First-principles data

Formula	Theory	Remark	Inverse interfacial capacitance density in the static limit [m²/F]	Relaxed-ion EOT penalty [Å]
P21 HfZrO4(001) on Im-3m Ta(100)	r²SCAN+rVV10	an idealized interface; this method failed its lab check	-0.2	-0.1